Simulation summary

We ran PBEsol on a Cd-for-Ga substitution (Cd_{Ga}) (site 1 of 3) in In2Ga3AlAs6 (space group Pm) (1 in 6) and found that its substitution energy is 1.03 eV. When an As-for-C substitution (As_{C}) in Si2CGe (space group P3m1) (1 in 9) is calculated with rVV10 (remark: doubtful: it includes the strain energy of another functional's geometry), the substitution energy is -0.81 eV.